We ran r²SCAN on tetragonal Ni3CuZn4 (I4/mmm, No. 139) and found that its ε″ (interband, 0.5 eV) is 37, its ε″ (interband, 0.75 eV) is 27, its ε″ (interband, 1 eV) is 20, its ε″ (interband, 1.25 eV) is 18, its ε″ (interband, 1.5 eV) is 17 and its ε″ (interband, 2 eV) is 11.
We ran r²SCAN on triclinic ordered MgIn1.75Ga0.25 (P-1, No. 2) and found that its ε″ (interband, 3 eV) is 4.9 and its ε″ (interband, 5 eV) is 0.97.
When tetragonal NiCu2Au4 (I4/mmm, No. 139) is calculated with r²SCAN, the ε″ (interband, 0.5 eV) is 124, the ε″ (interband, 0.75 eV) is 41, the ε″ (interband, 1 eV) is 23, the ε″ (interband, 1.25 eV) is 19, the ε″ (interband, 1.5 eV) is 20 and the ε″ (interband, 2 eV) is 19.
We ran r²SCAN on orthorhombic ZnGa (Cmcm, No. 63) and found that its ε″ (interband, 3 eV) is 11 and its ε″ (interband, 5 eV) is 1.7.